Computed values

formula, symmetry, theory, result
Hf4NiIr3, I4/mmm, r²SCAN, EFG asymmetry (Hf) 0.27; Ni-site Vzz -0.20 ×10²¹ V/m²
Hf3IrCu2Al3, P-62m, r²SCAN, EFG asymmetry (Hf) 0.21; Ir-site Vzz -14.1 ×10²¹ V/m²; EFG asymmetry (Ir) 0.00
Mg5Pd2Au, Pbam, r²SCAN, EFG asymmetry (Pd) 0.12; Au-site Vzz -2.17 ×10²¹ V/m²; EFG asymmetry (Au) 0.32
Sr2Pt3AuAs4, P-4m2, r²SCAN, EFG asymmetry (Sr) 0.04; Au-site Vzz -2.87 ×10²¹ V/m²; EFG asymmetry (Au) 0.00